Calculated properties

[r2SCAN+U] triclinic VCr2O7 [P-1, No. 2] (remark: the magnetic order is undecided): magnetization M = 0.0 μ_B/atom
[r²SCAN] α-cesium lead trichloride: magnetization M = 0.0 μ_B/atom
[r²SCAN] tetragonal MnCaAs2 [P4/nmm, No. 129]: magnetization M = 0.0 μ_B/atom
[r²SCAN] cubic PbTl2Na [Fm-3m, No. 225]: magnetization M = 0.0 μ_B/atom
[r2SCAN+rVV10] trigonal AlRbGe2O6 [P-31m, No. 162]: magnetization M = 0.0 μ_B/atom
[r2SCAN+U] cubic vanadia [I213, No. 199]: magnetization M = 0.0 μ_B/atom
[r²SCAN] BaGd2O4 [Fd-3m]: magnetization M = 0.0 μ_B/atom
[r2SCANh] tetragonal neodymium vanadate [I41/amd, No. 141] (remark: 4f moments left out): magnetization M = 0.0 μ_B/atom
[r2SCAN+U] triclinic iron(II) niobate [P1, No. 1]: magnetization M = 0.0 μ_B/atom
[r2SCAN+D4] C2NS2Br3 [P21/m]: magnetization M = 0.0 μ_B/atom
[r2SCAN+rVV10] monoclinic AlTlSBr2 [P21, No. 4]: magnetization M = 0.0 μ_B/atom
[GGA-PBE] tetragonal Al2RbI7 [I41, No. 80]: magnetization M = 0.0 μ_B/atom
[r²SCAN] hexagonal Bi3Au3Sr2K [P63/mcm, No. 193]: magnetization M = 0.0 μ_B/atom
[r²SCAN] cubic Be15Co8Hf6 [Fm-3m, No. 225] (remark: the magnetic order is undecided): magnetization M = 0.0 μ_B/atom
[r2SCAN+rVV10] tetragonal CuAc2KSe4 [I-42d, No. 122]: magnetization M = 0.0 μ_B/atom
[r2SCAN+U] LiCaCoF6 [C2/c] (remark: the magnetic order is undecided): magnetization M = 0.0 μ_B/atom